Q: What does HSE06 give for TiMoGe [I4/mmm] (remark: doubtful: it includes the strain energy of another functional's geometry)?
A: The formation energy is -0.5 eV/atom.

Q: What does r2SCAN give for Lu4N3 [I4/mmm]?
A: The formation energy is -1.7 eV/atom.

Task: estimate the LDA result for F6 Ga1 In2 Na1 [R-3m].
Answer: formation energy -2.6 eV/atom

Q: What does PBEsol give for Ba1 In2 Y1 [P4/mmm]?
A: The formation energy is -0.5 eV/atom.